DFT results

TaCo2Te3 [P21/m, No. 11] | vdW-DF | density of states within about 0.4 eV of the Fermi level 0.754 states/eV per atom | spin polarisation near the Fermi level -34.37 % | largest spin moment on one atom 1.251 μB
CuTeSe [P213, No. 198] | optPBE-vdW | density of states within about 0.4 eV of the Fermi level 0.653 states/eV per atom
EuCo2Si2 [I4/mmm] | DFT-r2SCAN | density of states within about 0.4 eV of the Fermi level 1.166 states/eV per atom | spin polarisation near the Fermi level 61.35 % | shear modulus (Hill average) 88.59 GPa | Young's modulus (Hill average) 210.7 GPa | elastic constant C11 245.9 GPa | elastic constant C12 75.44 GPa
TiNb15 [Pm-3m, No. 221] | DFT-PBEsol | density of states within about 0.4 eV of the Fermi level 1.456 states/eV per atom
ZrPtGa [P-62c, No. 190], Hf substitutional on Zr, site fraction 1/12 | DFT-PBEsol | density of states within about 0.4 eV of the Fermi level 0.400 states/eV per atom
Sr3Au3Al2 [P21/m, No. 11], Ag substitutional on Au (8-fold site), site fraction 1/12 | DFT-r2SCAN | density of states within about 0.4 eV of the Fermi level 0.553 states/eV per atom
Sc2Zr2BiAs [I4mm, No. 107], neutral vacant Sc site (9-fold site), cell size N_atoms = 30 | r2SCAN+SOC | density of states within about 0.4 eV of the Fermi level 0.803 states/eV per atom
NbWV2S8 [Pmm2], neutral Nb interstitial, 24-atom cell | rVV10 | density of states within about 0.4 eV of the Fermi level 0.322 states/eV per atom | net spin moment of the cell 0.000 μB | largest spin moment on one atom 0.000 μB
MgYAlGe2 [P3m1] | rev-vdW-DF2 | density of states within about 0.4 eV of the Fermi level 0.170 states/eV per atom
Nb2W2S5Se3 [Cm, No. 8], neutral vacant Se site (site 3 of 3), cell size N_atoms = 24 | rev-vdW-DF2 | density of states within about 0.4 eV of the Fermi level 0.460 states/eV per atom
Y3IrPdAgIn3 [P3, No. 143], Sn substitutional on In, site fraction 1/9 | DFT-PBEsol | density of states within about 0.4 eV of the Fermi level 0.529 states/eV per atom
ScPd9Ag2 [P4/mmm, No. 123], neutral vacant Ag site, cell size N_atoms = 24 | DFT-PBEsol | density of states within about 0.4 eV of the Fermi level 0.889 states/eV per atom
Ir2MgAl [P4/mmm, No. 123] | DFT-PBEsol | density of states within about 0.4 eV of the Fermi level 0.400 states/eV per atom | shear modulus (Hill average) 118.5 GPa | Young's modulus (Hill average) 298.4 GPa | elastic constant C11 373.0 GPa | elastic constant C12 106.6 GPa | elastic constant C13 137.9 GPa
TiNb4Ge3 [I4/mcm, No. 140] | DFT-PBEsol | density of states within about 0.4 eV of the Fermi level 0.643 states/eV per atom
Hf2TaSe3Te3 [P3m1, No. 156], neutral interstitial Te, cell size N_atoms = 36 | HSEsol (remark: doubtful: a reported test of magnetic order or of stability may not show what is said of it) | density of states within about 0.4 eV of the Fermi level 0.181 states/eV per atom
Y2PtSi3 [P6/mmm, No. 191], Co substitutional on Pt, site fraction 1/4 | r2SCAN+rVV10 | density of states within about 0.4 eV of the Fermi level 0.337 states/eV per atom
Ti2Sb2TeSe [Imm2, No. 44] | DFT-r2SCAN | density of states within about 0.4 eV of the Fermi level 0.273 states/eV per atom | energy of mixing from TiSbTe and TiSbSe in the Immm structure 18.75 meV/atom
LaYPd2 [P4/mmm, No. 123], neutral H interstitial defect, cell size N_atoms = 32 | DFT-r2SCAN | density of states within about 0.4 eV of the Fermi level 0.712 states/eV per atom
In7AsSb6 [Cm, No. 8], Pb substitutional on In (site 7 of 7), site fraction 1/21 | HISS | density of states within about 0.4 eV of the Fermi level 0.077 states/eV per atom
HfCoSi [P4/nmm, No. 129], neutral interstitial Si, cell size N_atoms = 24 | r2SCAN+rVV10 | density of states within about 0.4 eV of the Fermi level 0.498 states/eV per atom
Ni6TiSi4 [P-6m2] | DFT (LDA) | density of states within about 0.4 eV of the Fermi level 0.540 states/eV per atom
Ca3PtGa3Sn2 [P31m, No. 157] | HSEsol | density of states within about 0.4 eV of the Fermi level 0.300 states/eV per atom
La2MnPt3As4 [P-4m2, No. 115], neutral antisite Pt on the As sublattice (site 3 of 3), cell size N_atoms = 30 | DFT-HSE06 (remark: not the ground state) | density of states within about 0.4 eV of the Fermi level 0.289 states/eV per atom | spin polarisation near the Fermi level -5.43 % | net spin moment of the cell 13.77 μB | largest spin moment on one atom 4.350 μB
Mg6In2N [P4/mmm, No. 123], neutral vacant N site, cell size N_atoms = 36 | DFT (LDA) | density of states within about 0.4 eV of the Fermi level 0.357 states/eV per atom
güggenite (MgCu2O3), Na substitutional on Cu, 25% Na-doped | DFT-PBEsol | density of states within about 0.4 eV of the Fermi level 0.325 states/eV per atom
MgLa2MnC [P4/mmm, No. 123], Ge substitutional on C, site fraction 1/6 | DFT-PBEsol | density of states within about 0.4 eV of the Fermi level 0.849 states/eV per atom | spin polarisation near the Fermi level -27.71 % | net spin moment of the cell 8.468 μB | largest spin moment on one atom 2.119 μB
La3HfBi5 [P63/mcm, No. 193], Zr substitutional on La, site fraction 1/12 | DFT-HSE06 (remark: doubtful) | density of states within about 0.4 eV of the Fermi level 0.248 states/eV per atom
Ba2NiSbO6 [Fm-3m], Sn substituting for Sb, 1 in 4 | v2-sregTM | density of states within about 0.4 eV of the Fermi level 0.248 states/eV per atom
Mn5Si3-type Ti5Si3, Y substitutional on Ti (8-fold site), site fraction 1/20 | r2SCAN+SOC | density of states within about 0.4 eV of the Fermi level 0.671 states/eV per atom
NbSi [P213, No. 198], vanadium substitutional on Nb, site fraction 1/16 | r2SCAN+SOC | density of states within about 0.4 eV of the Fermi level 0.461 states/eV per atom
Zr5Ge3N [P63/mcm] | DFT-r2SCAN | density of states within about 0.4 eV of the Fermi level 0.428 states/eV per atom
Ba3Fe2PbO9 [P-3m1, No. 164] | DFT-r2SCAN | density of states within about 0.4 eV of the Fermi level 0.128 states/eV per atom | spin polarisation near the Fermi level 59.28 % | largest spin moment on one atom 3.451 μB